Relaxed structures from a DFT study of the reaction AlCl3* → AlCl2* + Cl* on Al-terminated γ-TiAl(110) precovered with 4.4 N(CH3)2 per nm²

They can include metastable forms and reference structures, such as a clean host or a free molecule. Learned potentials proposed many of the starting structures, and made any amorphous part.

A slab (Al48C12H36N6Ti36), relaxed in rev-vdW-DF2 with the first 48 atoms held:
138
Lattice="12.1905 0 0 -4.0635 11.2331 0 0 0 27.5" pbc="T T F"
Al 0 1.404 6
Al 4.064 1.404 6
Al 8.127 1.404 6
Al 0 4.212 6
Al 4.064 4.212 6
Al 8.127 4.212 6
Al 0 7.021 6
Al 4.064 7.021 6
Al 8.127 7.021 6
Al 0 9.829 6
Al 4.064 9.829 6
Al 8.127 9.829 6
Ti 2.032 0 7.404
Ti 6.095 0 7.404
Ti 10.159 0 7.404
Ti 2.032 2.808 7.404
Ti 6.095 2.808 7.404
Ti 10.159 2.808 7.404
Ti -2.032 5.617 7.404
Ti 2.032 5.617 7.404
Ti 6.095 5.617 7.404
Ti -2.032 8.425 7.404
Ti 2.032 8.425 7.404
Ti 6.095 8.425 7.404
Al 0 1.404 8.808
Al 4.064 1.404 8.808
Al 8.127 1.404 8.808
Al 0 4.212 8.808
Al 4.064 4.212 8.808
Al 8.127 4.212 8.808
Al 0 7.021 8.808
Al 4.064 7.021 8.808
Al 8.127 7.021 8.808
Al 0 9.829 8.808
Al 4.064 9.829 8.808
Al 8.127 9.829 8.808
Ti 2.032 0 10.212
Ti 6.095 0 10.212
Ti 10.159 0 10.212
Ti 2.032 2.808 10.212
Ti 6.095 2.808 10.212
Ti 10.159 2.808 10.212
Ti -2.032 5.617 10.212
Ti 2.032 5.617 10.212
Ti 6.095 5.617 10.212
Ti -2.032 8.425 10.212
Ti 2.032 8.425 10.212
Ti 6.095 8.425 10.212
Al -0.016 1.427 11.637
Al 4.089 1.383 11.602
Al 8.106 1.397 11.635
Al 0.016 4.169 11.626
Al 4.067 4.229 11.596
Al 8.114 4.25 11.63
Al -0.002 7.009 11.606
Al 8.158 6.99 11.632
Al 4.044 7.057 11.628
Al -0.024 9.838 11.605
Al 4.071 9.802 11.64
Al 8.142 9.843 11.64
Ti 2.153 2.789 12.926
Ti 2.007 0.01 13.025
Ti 6.094 2.826 13.024
Ti 9.986 2.826 13.037
Ti -1.854 5.592 13.029
Ti 2.018 5.616 13.047
Ti 5.98 5.648 12.962
Ti 1.9 8.419 12.978
Ti 6.233 8.427 12.97
Ti 2.066 11.19 13.027
Ti 10.134 0.023 13.069
Ti -2.031 8.393 13.071
Al 4.107 1.386 14.311
Al 4.064 4.213 14.341
Al -0.054 9.864 14.302
Al -0.047 1.412 14.371
Al 0.097 4.16 14.411
Al 8.116 4.243 14.427
Al 4.02 7.012 14.417
Al 8.154 7.003 14.426
Al 4.136 9.816 14.417
Al 8.059 1.4 14.746
Al 8.02 9.862 14.652
Al -0.002 7.032 14.759
N 4.08 8.419 15.848
N 0.145 2.734 15.86
N 8.076 5.614 15.901
H 2.253 2.696 16.121
H 10.268 3.02 16.094
H 5.966 5.698 16.144
H 1.984 8.614 16.073
H -2.013 5.615 16.23
H 2.048 11.05 16.227
H 6.172 8.354 16.274
N 7.563 1.314 16.55
H -2.304 8.783 16.487
N 8.183 9.993 16.498
N 0.137 7.037 16.62
C 1.342 2.515 16.705
C 11.145 2.832 16.729
H 0.773 5.04 16.702
C 2.868 8.424 16.687
C 6.868 5.558 16.754
C 9.247 5.671 16.806
C 5.208 8.393 16.796
H 6.465 11.138 16.921
C 6.411 0.556 16.983
H -0.209 9.091 16.982
H 1.377 1.478 17.08
H 5.527 1.215 17.163
H 2.75 7.447 17.184
C -2.899 9.388 17.186
H 10.976 1.91 17.297
H 8.727 2.907 17.301
H 6.794 4.585 17.266
H -0.935 3.661 17.445
C 0.546 5.88 17.373
H 9.246 6.617 17.372
H 5.173 9.298 17.421
C 7.336 10.694 17.429
H 9.213 4.845 17.536
H 6.916 6.348 17.522
H 5.113 7.523 17.466
C -0.05 8.146 17.526
H 2.952 9.199 17.463
C 8.016 2.147 17.641
H 1.334 3.196 17.573
H -2.223 10.145 17.643
H 6.61 0.027 17.939
H 11.952 0.263 17.962
H 1.466 6.07 17.971
H 8.948 8.731 18.016
H 7.169 2.675 18.128
H -0.231 5.557 18.101
H -0.916 7.991 18.202
H 0.832 8.284 18.184
H 6.965 10.014 18.226
H 8.51 1.552 18.441
